Computed values

VHgO₃ in P-1, triclinic / HSEsol / heat of formation -1.81 eV/atom
Rb2HfTaON3 in Pbca / DFT (r2SCAN) / heat of formation -1.58 eV/atom
NOPF₆ in R3m, rhombohedral / r2SCAN+rVV10 / heat of formation -2.12 eV/atom
InBa₂NaTe₃ in R3m, rhombohedral / DFT (r2SCAN) / heat of formation -1.44 eV/atom